DFT results

Within r2SCAN+rVV10, the reaction CoCp(CO)2 → Co(C5H5)(CO)* + CO* (CoCp(CO)2 = dicarbonyl(cyclopentadienyl)cobalt) at a full inhibitor layer of aniline (bound by aniline → C6H6N* + ½ H2; 2.0 per nm²), less one molecule per cell, on bare Co(0001) (1.47 nm² cell) (remark: not checked against measurements; from a constrained structure, not a true saddle) is found to have a ΔE$_{TS}$ (vs. separated reactants) of -2.69 eV, a transition-state energy relative to the adsorbed state of 0.05 eV and a shift of the transition-state energy by the inhibitor, inhibited less uninhibited surface, each at its best site of -0.16 eV.
Within r2SCAN+rVV10, the reaction HfCp(NMe2)3 → Hf(C5H5)(NMe2)2* + NMe2* (HfCp(NMe2)3 = (cyclopentadienyl)tris(dimethylamido)hafnium) on Cu(100) (clean surface) (1.01 nm² surface unit cell) (remark: this method missed its lab check on barriers; crowded by its periodic images) is found to have a ΔE$_{TS}$ (vs. separated reactants) of -1.17 eV.
Within rev-vdW-DF2//r2SCAN+rVV10, the reaction SiH3(NiPr2) → SiH2(NiPr2)* + H* (SiH3(NiPr2) = (diisopropylamino)silane) at a full inhibitor layer of aniline (bound by aniline → C6H6N* + ½ H2; 2.7 per nm²) on W(110) (clean surface) (1.48 nm² surface unit cell) (remark: not checked against measurements; a higher saddle may lie on the way; an unconfirmed saddle) is found to have a ΔE$_{TS}$ (vs. separated reactants) of -1.21 eV and a transition-state energy relative to the adsorbed state of 0.29 eV.
Within optB88-vdW//r2SCAN+rVV10, the reaction MoCl5 → MoCl4* + Cl* on Ge(100)-(2×1), with one H on each dimer atom (1.28 nm² cell) (remark: r2SCAN+rVV10 missed its lab check on barriers; a lower path may exist) is found to have a ΔE$_{TS}$ (vs. separated reactants) of 0.00 eV.
Within rev-vdW-DF2//r2SCAN+rVV10, the reaction O-H* + MoO2Cl2 → O-MoO2Cl* + HCl on Si$_{0.5}$Ge$_{0.5}$(100) terminated with OH on the Si atom and H on the Ge atom of every dimer, on alternate sides of the row (1.22 nm² surface unit cell) (remark: r2SCAN+rVV10 missed its lab check on barriers; one random arrangement of the alloy) is found to have a ΔE$_{TS}$ (vs. separated reactants) of -0.18 eV.
The reaction O-H* + MoF6 → O-MoF5* + HF (with that O pulled off the surface) on HfO$_{2}$(-111) (monoclinic, hydroxylated, terminal OH 2.3/nm², bridging OH 2.3/nm²) (1.31 nm² surface unit cell) was studied in r2SCAN+rVV10 (remark: this method missed its lab check on barriers; a lower path may exist), where its ΔE$_{TS}$ (vs. separated reactants) equals -1.99 eV.
Within r2SCAN+rVV10, the reaction O-H* + CCTBA → O-Co2(CO)6(C6H10·H)* (CCTBA = dicobalt hexacarbonyl tert-butylacetylene) at a full inhibitor layer of (dimethylamino)trimethylsilane (bound by SiMe3(NMe2) + H* → SiC3H9* + C2H7N; 2.8 per nm²) on amorphous SiO2 with 4.1 OH per nm² (1.45 nm² cell) (remark: not checked against measurements; a structure isn't fully relaxed; from a constrained structure, not a true saddle; one patch of a glass that a learned potential made; other bonds change too; the slab has a lower form) is found to have a ΔE$_{TS}$ (vs. separated reactants) of 3.63 eV, a transition-state energy relative to the adsorbed state of 4.26 eV and a shift of the transition-state energy by the inhibitor, inhibited less uninhibited surface, each at its best site of 3.28 eV.
The reaction Ru(tmm)(CO)3 → Ru(tmm)(CO)2* + CO (Ru(tmm)(CO)3 = tricarbonyl(trimethylenemethane)ruthenium) at a full inhibitor layer of 1,2-ethanedithiol (bound by ethanedithiol + NH2* → C2H5S2* + NH3; 3.4 per nm²) on amorphous Si3N4 with 4.3 NH2 and 4.3 NH per nm² (1.16 nm² cell) was studied in rev-vdW-DF2//r2SCAN+rVV10 (remark: not checked against measurements; its edge-sharing tetrahedra may be unusually reactive; one patch of a glass that a learned potential made; the reference layer relaxed to a lower form; the slab has a lower form), where its ΔE$_{TS}$ (vs. separated reactants) equals 1.99 eV, its shift of the transition-state energy by the inhibitor, inhibited less uninhibited surface, each at its best site equals 1.00 eV, its energy of the adsorbed products relative to the separated reactants equals 1.92 eV and its net reaction energy with reactants and products at infinite separation equals 1.81 eV.